First-principles data

- zinc blende ZnS (space group F-43m, cubic): HSEsol static dielectric constant κ 8; vs measured: static permittivity 8.3 (sphalerite, mineral)